DFT results

TbCo2Ge2 [I4/mmm] by r²SCAN => Neel point ignoring 4f magnetism 127 K, mean-field ordering temperature excluding 4f moments 183 K, paramagnetic Curie temperature θ_p with 4f moments omitted -258 K, bandwidth of spin-wave excitations 224 meV, speed of the fastest magnons 96 km s⁻¹, spin-wave velocity along the slowest direction 34 km s⁻¹
orthorhombic dysprosium orthochromite [Pnma] by r²SCAN => Neel point ignoring 4f magnetism 93 K, mean-field ordering temperature excluding 4f moments 130 K, paramagnetic Curie temperature θ_p with 4f moments omitted -139 K, bandwidth of spin-wave excitations 24 meV, speed of the fastest magnons 8.1 km s⁻¹
orthorhombic HoCoSn [Pnma] by r²SCAN => Neel point ignoring 4f magnetism 226 K, paramagnetic Curie temperature θ_p with 4f moments omitted -92 K